First-principles data

Calculations on a small electron polaron in C$_{19}$H$_{20}$O in Cmc2$_1$ with r2SCAN+rVV10 yield a stabilisation energy of the self-trapped state of 0.19 eV, an E$_c$ − E$_t$ of 0.82 eV and a structural distortion energy ΔE$_{dist}$ of 0.63 eV.

Calculations on a small electron polaron in spinel zinc thioaluminate with DFT (r2SCAN) (remark: no self-trapped carrier was found) yield a stabilisation energy of the self-trapped state of 0.00 eV.

With DFT (r2SCAN), we obtain for a self-trapped electron in MgGeP2 in I-42d (remark: no self-trapped carrier was found) a stabilisation energy of the self-trapped state of 0.00 eV.

With r2SCAN+rVV10, we obtain for a small hole polaron in NbAg$_3$Se$_2$S$_2$ in Cmm2 (remark: no self-trapped carrier was found) a stabilisation energy of the self-trapped state of 0.00 eV.

Calculations on a small hole polaron in calcium diselenite in Pbca with DFT (r2SCAN) yield a stabilisation energy of the self-trapped state of 0.55 eV, a level position above the VBM of 1.63 eV, a structural distortion energy ΔE$_{dist}$ of 1.08 eV and a hopping barrier of 0.17 eV.

Calculations on a self-trapped hole in Na4AgF5 in Immm with DFT (r2SCAN) yield a stabilisation energy of the self-trapped state of 1.19 eV, a level position above the VBM of 2.74 eV, a structural distortion energy ΔE$_{dist}$ of 1.55 eV and a hopping barrier of 0.44 eV.

With DFT (r2SCAN), we obtain for a small hole polaron in TaLi$_7$O$_6$ in R3 a stabilisation energy of the self-trapped state of 0.92 eV, a level position above the VBM of 2.44 eV, a structural distortion energy ΔE$_{dist}$ of 1.52 eV and a hopping barrier of 0.43 eV.

Calculations on a small hole polaron in yttrium(III) carbonate in I2$_1$3 with DFT (r2SCAN) yield a stabilisation energy of the self-trapped state of 1.45 eV, a level position above the VBM of 3.47 eV, a structural distortion energy ΔE$_{dist}$ of 2.02 eV and a hopping barrier of 0.47 eV.

With DFT (r2SCAN), we obtain for a small hole polaron in half-Heusler AlLiGe (remark: no self-trapped carrier was found) a stabilisation energy of the self-trapped state of 0.00 eV.

Calculations on a self-trapped electron in Hf7TiO16 in P1 with DFT (r2SCAN) yield a stabilisation energy of the self-trapped state of 0.85 eV, an E$_c$ − E$_t$ of 1.71 eV and a structural distortion energy ΔE$_{dist}$ of 0.86 eV.

Calculations on a small electron polaron in ScCuSrSe$_2$S in Cmcm with DFT (r2SCAN) (remark: no self-trapped carrier was found) yield a stabilisation energy of the self-trapped state of 0.00 eV.

Calculations on a small hole polaron in dibarium silicide in Pnma with DFT (r2SCAN) (remark: no self-trapped carrier was found) yield a stabilisation energy of the self-trapped state of 0.00 eV.

With DFT (r2SCAN), we obtain for a small electron polaron in Hf$_3$GeO$_8$ in P$\bar{4}$3m a stabilisation energy of the self-trapped state of 0.31 eV, an E$_c$ − E$_t$ of 1.04 eV, a structural distortion energy ΔE$_{dist}$ of 0.73 eV and a hopping barrier of 0.06 eV.

Calculations on a self-trapped electron in CaIn2F8 in C2/m with DFT (r2SCAN) yield a stabilisation energy of the self-trapped state of 0.52 eV, an E$_c$ − E$_t$ of 2.68 eV, a structural distortion energy ΔE$_{dist}$ of 2.16 eV and a hopping barrier of 0.52 eV.

Calculations on a small electron polaron in potassium hexafluoroarsenate in R$\bar{3}$m with DFT (r2SCAN) yield a stabilisation energy of the self-trapped state of 1.80 eV, an E$_c$ − E$_t$ of 4.14 eV, a structural distortion energy ΔE$_{dist}$ of 2.34 eV and a hopping barrier of 0.88 eV.

Calculations on a small electron polaron in Al$_6$Ge$_5$ in R$\bar{3}$c with DFT (r2SCAN) (remark: no self-trapped carrier was found) yield a stabilisation energy of the self-trapped state of 0.00 eV.

With DFT (r2SCAN), we obtain for a small electron polaron in TiCu$_2$Se$_3$ in C2/m (remark: no self-trapped carrier was found) a stabilisation energy of the self-trapped state of 0.00 eV.

With DFT (r2SCAN), we obtain for a small electron polaron in Zn$_2$MoO$_7$Te in P2$_1$ a stabilisation energy of the self-trapped state of 0.65 eV, an E$_c$ − E$_t$ of 1.51 eV, a structural distortion energy ΔE$_{dist}$ of 0.86 eV and a hopping barrier of 0.28 eV.

Calculations on a self-trapped electron in Ga2SbSe4 in P4/nnc with r2SCAN+rVV10 yield a stabilisation energy of the self-trapped state of 0.09 eV, an E$_c$ − E$_t$ of 0.75 eV and a structural distortion energy ΔE$_{dist}$ of 0.66 eV.

With DFT (r2SCAN), we obtain for a self-trapped electron in IrSbTe in P213 (remark: no self-trapped carrier was found) a stabilisation energy of the self-trapped state of 0.00 eV.

With r2SCAN+rVV10, we obtain for a small hole polaron in Re$_6$Se$_7$I$_4$ in R3c (remark: no self-trapped carrier was found) a stabilisation energy of the self-trapped state of 0.00 eV.

Calculations on a small hole polaron in Mo$_3$Bi$_{10}$O$_{24}$ in C2 with DFT (r2SCAN) yield a stabilisation energy of the self-trapped state of 0.48 eV, a level position above the VBM of 1.15 eV and a structural distortion energy ΔE$_{dist}$ of 0.67 eV.

With r2SCAN+rVV10, we obtain for a small electron polaron in monoclinic sulphur hexafluoride a stabilisation energy of the self-trapped state of 1.73 eV, an E$_c$ − E$_t$ of 3.77 eV, a structural distortion energy ΔE$_{dist}$ of 2.04 eV and a hopping barrier of 0.94 eV.

With DFT (r2SCAN), we obtain for a self-trapped hole in Sc3GaO6 in R-3 a stabilisation energy of the self-trapped state of 0.46 eV, a level position above the VBM of 1.56 eV, a structural distortion energy ΔE$_{dist}$ of 1.10 eV and a hopping barrier of 0.11 eV.